{"formula": "YScSi2O7", "sg": "C2", "case": "Ga substituting for Si, 1 in 6", "xc": "vdW-DF-cx", "calculated largest energy gap near the Fermi level [eV]": 4.594, "calculated energy gap between occupied and unoccupied states [eV]": 0.054}
{"formula": "AsGa5InP5", "sg": "P1", "xc": "HSE06@PBE", "calculated band-gap energy [eV]": 1.17}